crystal & symmetry & functional & hole mass (harmonic mean over directions) [m_e] \\
\hline
InBiS3 & #160 & WC & 0.811 \\